First-principles data

DFT-r2SCAN run on ZnTiSc (space group P4/nmm) finished: volume = 18 Å3/atom
DFT-PBEsol run on Cu2AgAsSe4 (space group I-42m) finished: calculated energy band gap = 0.0 eV
DFT-HSE06 run on AuSrBaGe (space group R3m) finished: volume = 38 Å3/atom
DFT-HSE06 run on W3Ta8Mo (space group Immm), at 16 GPa finished: calculated energy band gap = 0.0 eV
DFT-r2SCAN run on AgAuPdCa (space group I-4m2) finished: ΔH_f = -0.5 eV atom⁻¹
HSEsol run on MoTi2Si2 (space group C2/m) finished: volume = 14 Å3/atom
DFT-r2SCAN run on In2GeSTe2 (space group P3m1) finished: volume = 27 Å3/atom
PBEsol+D3(BJ)-ATM run on LuNbO4 (space group F-43m) (remark: doubtful) finished: orientationally averaged effective hole mass (harmonic average) = 1.894 m0
SevenNet-0 (machine-learned potential) run on Lu4Ba3O9 (space group R32), +1% equibiaxial strain in (0001) finished: strain energy = 2.507 meV per atom, average in-plane stress (σ_xx + σ_yy)/2 (tensile > 0) = 2.439 GPa
MACE-MPA-0 (machine-learned potential) run on AgAuNi2 (space group Fm-3m), using the Ni2AuSn cell parameters (remark: without LO-TO splitting) finished: highest phonon wavenumber at q = 0 (without LO–TO splitting) = 166 1/cm
EAM (force field) run on Al3Co2 (space group P-3m1) finished: volume = 15 Å3/atom
DFT-r2SCAN run on ordered Cd0.6Hg0.4S (space group R3m), -3% uniaxial deformation along [0001] (remark: without LO-TO splitting) finished: highest phonon wavenumber at q = 0 (without LO–TO splitting) = 296 1/cm
r2SCAN+D3(BJ) run on high-pressure delta-V2O5, +4.5% [001]/[010] shear strain finished: average ε_∞ = 7.830, orientationally averaged refractive index in the long-wavelength limit = 2.798 [expt.: unstrained V2O5 (Pmmn): electronic permittivity = 4, refractive index = 2.42]
DFT-r2SCAN run on PbSn2SiO8 (space group C2/m) finished: theoretical density = 7.378 g cm⁻³, nearest-neighbor distance averaged over all atoms = 1.906 Å, lattice parameter a = 9.106 Å, b = 6.270 Å, c-axis length = 4.736 Å, ∠(a, c) of the conventional cell = 90.47 °
EAM (force field) run on AuAg2 (space group I4/mmm) finished: volume = 17 Å3/atom
rev-vdW-DF2 run on Lu4S4TeSe (space group C2/m) finished: volume = 26 Å3/atom